{"formula": "Ni2In3Sn", "sg": "Fmm2", "xc": "r2SCAN", "volume [A^3/atom]": 18.4}